We ran MS2 on ZnSnP2 (P-4m2) and found that its volume is 22.5 Å³/atom. When L21 NbCo2Al is calculated with MACE-MPA-0 (machine-learned potential), the volume is 13.0 Å³/atom.